Computed values

GGA-PBE gives UTa5Si3 in No. 69 a crystal density of 13.38 g/cm3, an energy relative to competing phases of 52 meV atom⁻¹, an atomization energy per atom of 7.23 eV atom⁻¹ and a DOS at the Fermi level of 0.83 per eV per atom. r²SCAN gives Np2Se3S2 in No. 132 (remark: the magnetic order is undecided) a magnetization M of 0.9 μ_B/atom. r²SCAN gives Ca2ZnGe in No. 11 a crystal density of 3.63 g/cm3, an energy relative to competing phases of 32 meV atom⁻¹, an atomization energy per atom of 2.94 eV atom⁻¹ and a DOS at the Fermi level of 0.07 per eV per atom. the RPA on formation and cohesion (on PBEsol's orbitals) gives Sr2AuAs in No. 225 an E_coh (RPA) of 3.31 eV atom⁻¹. r2SCAN+rVV10 predicts that AgI8Br in No. 1 has a crystal density of 5.27 g/cm3, an energy relative to competing phases of 2 meV atom⁻¹ and an atomization energy per atom of 1.69 eV atom⁻¹. r2SCAN with spin-orbit coupling gives CsBaBi in No. 194 an E_inv (r2SCAN, negative for inverted bands) of 0.65 eV. GGA-PBE predicts that Sc2NiPd in No. 225 has a crystal density of 6.18 g/cm3, an energy relative to competing phases of 17 meV atom⁻¹, an atomization energy per atom of 4.86 eV atom⁻¹ and a DOS at the Fermi level of 0.68 per eV per atom. r2SCAN+D4 gives GeSiH6 in No. 160 a magnitude of the lattice energy of 34.2 kJ/mol.